DFT results

monoclinic Ta4NbHfC4 [C2/m, #12] by PBE => formation energy -0.7 eV/atom
orthorhombic V3C2 [Pnma, #62] by LDA (remark: doubtful: it includes the strain energy of another functional's geometry) => formation energy -0.5 eV/atom
tetragonal LaPd2Si2 [I4/mmm, #139] by SevenNet-0 (machine-learned potential) => formation energy -1.0 eV/atom
orthorhombic WMo2VS8 [Imm2, #44] by r2SCAN (remark: doubtful: it includes the strain energy of another functional's geometry) => formation energy -1.0 eV/atom
Cd4Zn2SSe5 [P3m1] by LDA (remark: doubtful: it includes the strain energy of another functional's geometry) => formation energy -0.6 eV/atom
ZrAlInC [P-6m2] by LAK (remark: doubtful: it includes the strain energy of another functional's geometry) => formation energy -0.3 eV/atom
Pb2CGe [P-4m2] by PBE => formation energy 1.0 eV/atom
Cs3MgBr5 [I4/mcm] by SevenNet-0 (machine-learned potential) => formation energy -1.8 eV/atom
triclinic Sn2Sb2Te5 [P-1, #2], P-1-type order, 50% pairs of dissimilar atoms by PET-MAD-S 1.6 (machine-learned potential) => formation energy -0.2 eV/atom
MnCo2Ni3 [C2/m] by PBEsol => formation energy 0.0 eV/atom
rhombohedral Cd3MgS3Se [R3m, #160] by PET-OMAD-S (machine-learned potential) => formation energy -0.8 eV/atom
Co3In2S2 [R-3m] by PET-OMat-S (machine-learned potential) => formation energy -0.4 eV/atom
orthorhombic AuVOSe [Pmm2, #25] by r2SCAN (remark: doubtful: it includes the strain energy of another functional's geometry) => formation energy -0.8 eV/atom
Ni3AlBi [P-6m2] by AM05 (remark: doubtful: it includes the strain energy of another functional's geometry) => formation energy 0.0 eV/atom
orthorhombic LiTi2N3 [Cmcm, #63] by SCAN (remark: doubtful: it includes the strain energy of another functional's geometry) => formation energy -1.6 eV/atom
monoclinic In2Ga5As7 [Cm, #8], Cm-type order, 33% pairs of dissimilar atoms by PBEsol+D3(BJ) (remark: doubtful: it includes the strain energy of another functional's geometry) => formation energy -0.2 eV/atom
tetragonal MgZn4S5 [I-4m2, #119] by MACE-MPA-0 (machine-learned potential) => formation energy -0.9 eV/atom
orthorhombic W3Mo5N8 [Pmm2, #25], Pmm2-type order, 44% pairs of dissimilar atoms by r2SCAN => formation energy -0.4 eV/atom
orthorhombic Y2ScInN4 [Cccm, #66] by LDA (remark: doubtful: it includes the strain energy of another functional's geometry) => formation energy -1.8 eV/atom
orthorhombic MnCoPt3Ni3 [Pmm2, #25] by PET-OMat-S (machine-learned potential) => formation energy -0.2 eV/atom
tetragonal Ti2Ta2Ni2C [I-4m2, #119] by PBE => formation energy -0.5 eV/atom
Al4NPAs2 [R3m] by PBEsol => formation energy -0.4 eV/atom
epsilon-InSe [P-6m2] by PET-MAD-S 1.6+D3(BJ) (machine-learned potential) => formation energy -0.7 eV/atom; vs observed: InSe (phase not stated): formation enthalpy = -118 kJ/mol, or -0.6115 eV/atom (298.15 K)
monoclinic Zn2SSe [Cm, #8] by PET-MAD-S 1.6 (machine-learned potential) => formation energy -0.9 eV/atom